{"formula": "Ag2SnP2 (silver tin phosphide)", "sg": "P-3m1, #164", "xc": "LAK", "density of states within about 0.2 eV of the Fermi level [states/eV per atom]": 0.351}
{"formula": "Sc6ZnSe2 (scandium zinc selenide)", "sg": "P-62m, #189", "case": "on the lattice of Sc6ZnTe2", "xc": "GGA-PBEsol", "calculated band gap [eV]": 0.0}
{"formula": "Ti-Mo compound Ti3Mo5", "sg": "Pbam, #55", "xc": "optB88-vdW", "remark": "doubtful: it includes the strain energy of another functional's geometry", "energy relative to the Cmmm structure [meV/atom]": 43.50}
{"formula": "V-W-Mo-Mn compound VWMoMn", "sg": "F-43m, #216", "xc": "r²SCAN", "lattice constant a [Å]": 6.051, "density [g/cm³]": 11.56, "mean distance to the nearest neighbour [Å]": 2.620}
{"formula": "Sr3Cd4Si2 (strontium cadmium silicide)", "sg": "C2/m, #12", "xc": "GGA-PBEsol", "volume [Å³ per atom]": 26}
{"formula": "Bi2SO5", "sg": "P1, #1", "xc": "vdW-DF-cx", "energy of formation [eV per atom]": -1.4}
{"formula": "Fe3GeO4", "sg": "I-42m, #121", "xc": "r2SCAN+rVV10", "remark": "not the ground state", "energy of formation [eV per atom]": -1.0}
{"formula": "CdAl4SbAs3Se", "sg": "Pm, #6", "case": "+2.25% biaxial strain in the (100) plane", "xc": "mBEEF", "mean electron mass [electron masses]": 0.12}
{"formula": "BaSr2Lu2O6 (barium strontium lutetium oxide)", "sg": "I4/mmm, #139", "xc": "r²SCAN", "energy of formation [eV per atom]": -3.3}
{"formula": "Y-Pt-Al compound Y4PtAl3", "sg": "Pmm2, #25", "xc": "TM", "remark": "doubtful: it includes the strain energy of another functional's geometry", "energy of formation [eV per atom]": -0.6}
{"formula": "Ba4YSbSe8", "sg": "Cmmm", "xc": "r²SCAN", "calculated band gap [eV]": 0.0}
{"formula": "Sr4MgS5 (strontium magnesium sulfide)", "sg": "I4/mmm, #139", "xc": "GGA-PBEsol", "hole mass (harmonic mean over directions) [m_e]": 0.571}
{"formula": "W-Pt-Co compound WPt2Co", "sg": "Cmcm, #63", "case": "at 2 GPa", "xc": "LDA", "volume [Å³ per atom]": 13}
{"formula": "MoSSe", "case": "freestanding sheet", "xc": "optB88-vdW", "mean in-plane Young's modulus of the sheet [N/m]": 112.0}
{"formula": "GeSiO4", "sg": "Cmmm, #65", "case": "on the lattice of SnSiO4", "xc": "GGA-PBEsol", "remark": "doubtful", "static permittivity": 25}
{"formula": "Ta2Ni2Al", "sg": "P4/mbm", "xc": "EAM (force field)", "shear modulus (Hill average) [GPa]": 68.86, "Young's modulus (Hill average) [GPa]": 184.7, "elastic constant C11 [GPa]": 272.0, "elastic constant C12 [GPa]": 144.4, "elastic constant C13 [GPa]": 168.1, "elastic constant C33 [GPa]": 240.8}